PBEsol predicts that Mg_Cd in trigonal cadmium telluride (space group #156) (1 in 18) (remark: doubtful) has a substitution energy of -0.88 eV. PBEsol gives the cubic PtNiSi(110) surface (space group #216) (5.8 Å film) (remark: doubtful) an average DOS within approximately ±0.2 eV of the Fermi level of 0.260 states/eV per atom. PBE gives the chalcopyrite copper gallium diselenide(110) surface (6.0 Å film) a surface energy σ of 0.30 J m⁻². PBEsol gives the orthorhombic NbW(010) surface (space group #67) (9.2 Å film) an average DOS within approximately ±0.2 eV of the Fermi level of 0.930 states/eV per atom. PBE gives CaBeZnGe2 (space group P4/nmm) an average DOS within approximately ±0.2 eV of the Fermi level of 0.176 states/eV per atom. r²SCAN gives V_Al (q = 0) in rhombohedral AlBSb₂ (space group #160) (28-atom cell, from the pure elements) a formation enthalpy of 1.06 eV. r²SCAN gives Mo_Ta in tetragonal TaRu₂Al (space group #123) (1 in 8) an average DOS within approximately ±0.4 eV of the Fermi level of 0.252 states/eV per atom, a near-E_F spin polarization of 18.03 %, a net spin magnetic moment per cell of 1.886 μ_B and a largest local magnetic moment (spin contribution) of 0.952 μ_B. PBEsol predicts that Hᵢ (q = 0) in rhombohedral MgZnSn₂O₆ (space group #146) (40-atom cell) has a theoretical maximum bandgap in the neighbourhood of the Fermi energy of 1.813 eV and a theoretical occupied-unoccupied gap of 0.000 eV.